First-principles data

Crystal; Symmetry; Case; Method; Remark; Result
FeB3; P21/m; -; r²SCAN; -; cell volume per atom 7.2 Å³ per atom
LaPtNbO₆; Pc; -; r²SCAN; -; cell volume per atom 12.8 Å³ per atom
TaFe₃; P4/mmm; -; r2SCAN with spin-orbit coupling, self-consistent; -; "self-consistent r2SCAN magnetocrystalline anisotropy constant K -5.04 MJ/m³; self-consistent r2SCAN magnetic anisotropy energy per magnetic atom -0.548 meV"
Rb₅S₃F; P4/ncc; -; r2SCAN+rVV10; -; calculated electronic band gap 2.33 eV
dicobalt arsenide; Pnma; -; r²SCAN; -; "maximum local moment m_max 1.47 Bohr magnetons; μ_0M_s 0.00 T; absolute DOS spin polarization at EF 0.00 %; ferromagnetic stabilization energy relative to the lowest competing magnetic order -33 meV per magnetic atom"
CsVN₂; Fd3̄m; -; r2SCAN+rVV10; -; calculated electronic band gap 0.78 eV
Ba₂CaRuSb₃; Cmcm; -; r²SCAN; -; net magnetization 0.00 μB per atom
Ta₂Mn₃Co; R3̄m; (0001) face; r²SCAN; -; surface energy σ 2.82 J/m2
BaNi2Fe2N4; Pm; -; r²SCAN; -; cell volume per atom 13.8 Å³ per atom
Ag₂AlIO₆; R3; -; r2SCAN+rVV10; -; net magnetization 0.00 μB per atom
CuCoIn2Se5; P-3; -; r2SCAN+rVV10; -; formation energy -0.40 eV/atom
IrMo₃Te₅; P1̄; -; r2SCAN+rVV10; -; cell volume per atom 24.8 Å³ per atom
MnIn; P4/mmm; -; r²SCAN; -; net magnetization 0.00 μB per atom
Fe₃TiO₆; P1; -; r2SCAN+U; -; "modulus of rigidity 78 GPa; Young's modulus (Y) 207 GPa"
Na₁₂Mg₂W₃O₁₇; P1̄; -; HSE06; -; calculated electronic band gap 4.31 eV
HgAs₂S₄; C2; species: O2, start: crystal; r2SCANh; -; O₂ mass uptake (step 1) 10.0 %
CuCoCr2Te6; P3m1; -; r2SCAN+rVV10; the magnetic order is undecided; net magnetization 0.55 μB per atom
La2SiO4; R-3m; -; r²SCAN; -; net magnetization 0.00 μB per atom
PdTiO2; Cmcm; -; r2SCAN+U; the magnetic order is undecided; "maximum local moment m_max 0.37 Bohr magnetons; μ_0M_s 0.08 T; absolute DOS spin polarization at EF 40 %; ferromagnetic stabilization energy relative to the lowest competing magnetic order 0.0 meV per magnetic atom"
Al(NO₃)₂F; Fdd2; -; r2SCAN+rVV10; -; calculated electronic band gap 4.21 eV
NiSbAs; Pbca; -; r²SCAN; -; "modulus of rigidity 62 GPa; Young's modulus (Y) 156 GPa"
Ca₃MoO₅; P1; -; r²SCAN; -; calculated electronic band gap 0.17 eV
KTeCl₆; C2/c; -; r2SCAN+rVV10; -; "density ρ 2.74 g/cc; energy relative to competing phases 36 meV per atom; cohesion energy 2.49 eV/atom"
VPd₂Cu; Pmmm; double counting: fixed, bands: pbesol, kelvin: 600; PBEsol+DMFT at 600 K with a fixed double counting; -; relative DMFT spectral weight of the magnetic ions at the poorer gap edge (taken as 0 for no gap or a gap set by a wide band) 0.00 %